Simulation summary

We ran r2SCAN+U on manganese(III) arsenate (MnAsO4) (Cmmm, #65) and found that its energy above the hull (EAH) is 23 meV per atom and its mass density is 5.31 g/cm3.